{"compound": "Ti5Pd3", "space_group": "P4/mmm", "system": "neutral Pd-on-Ti antisite (site 3 of 3), 32-atom cell", "method": "r2SCAN+SOC", "N(E) within ~0.4 eV of E_F [states/eV per atom]": 0.991}
{"compound": "Nb₂W₈Mo", "space_group": "C2/m", "method": "r2SCAN+SOC", "N(E) within ~0.4 eV of E_F [states/eV per atom]": 0.379}
{"compound": "V6AlSn", "space_group": "Pm-3", "system": "Si substituting for Al, 1 in 4", "method": "r2SCAN meta-GGA", "N(E) within ~0.4 eV of E_F [states/eV per atom]": 1.281}
{"compound": "Co3Ni3Cu4", "space_group": "P3m1", "system": "Zn substituting for Ni (next to 6 Co and 6 Ni), 16.7% Zn", "method": "DFT-LDA", "N(E) within ~0.4 eV of E_F [states/eV per atom]": 0.901, "spin polarization near E_F [%]": -38.71, "total spin moment per cell [μB]": 10.64, "maximum site-projected spin moment [μB]": 1.600}
{"compound": "TiSiNbGe₃", "space_group": "C2", "system": "neutral silicon-on-niobium antisite (Si_Nb), 36 atoms per supercell", "method": "HSE12s", "N(E) within ~0.4 eV of E_F [states/eV per atom]": 0.303}
{"compound": "La₈Ge₅Bi", "space_group": "I-4", "method": "r2SCAN meta-GGA", "N(E) within ~0.4 eV of E_F [states/eV per atom]": 0.598}
{"compound": "A15 V₃Ir", "space_group": "Pm-3n", "system": "arsenic dopant on an iridium site (As_Ir), sublattice concentration 1/8", "method": "r2SCAN meta-GGA", "N(E) within ~0.4 eV of E_F [states/eV per atom]": 0.762}
{"compound": "Ca₂IrRh₃", "space_group": "R-3m", "system": "neutral rhodium-on-iridium antisite (Rh_Ir), 24 atoms per supercell", "method": "HSE06 hybrid DFT", "N(E) within ~0.4 eV of E_F [states/eV per atom]": 0.503}
{"compound": "NbCo4Ag", "space_group": "F-43m", "system": "neutral H interstitial, 24-atom cell", "method": "r2SCAN+rVV10", "N(E) within ~0.4 eV of E_F [states/eV per atom]": 0.875, "spin polarization near E_F [%]": -45.25, "total spin moment per cell [μB]": 22.44, "maximum site-projected spin moment [μB]": 1.793}
{"compound": "Ti₃Pd₄", "space_group": "R-3", "method": "BLYP", "N(E) within ~0.4 eV of E_F [states/eV per atom]": 1.155}
{"compound": "TiPtAu", "space_group": "I4mm", "method": "HSE06 hybrid DFT", "N(E) within ~0.4 eV of E_F [states/eV per atom]": 0.303}
{"compound": "Nb₃Ag", "space_group": "Fm-3m", "method": "WC", "N(E) within ~0.4 eV of E_F [states/eV per atom]": 0.985, "enthalpy of mixing ΔH_mix with respect to pure Im-3m niobium and Im-3m silver [meV/atom]": 250.6}